Formula  Symmetry  Case  Method  Lattice heat conductivity [W m⁻¹ K⁻¹]  k_L (no isotope scattering) [W m⁻¹ K⁻¹]  Lattice thermal conductivity of a polycrystal with 100 nm grains [W m⁻¹ K⁻¹]  Phonon thermal diffusivity D_ph [mm²/s]  Volumetric heat capacity at constant volume [MJ/(m³ K)]  Anharmonic phonon line width in % of frequency (heat-capacity-weighted average)
Al1 F6 Li1 Mg1  P321  evaluated at temperature T = 600 K  r2SCAN  3.2  3.3  2.9  0.84  3.88  5.2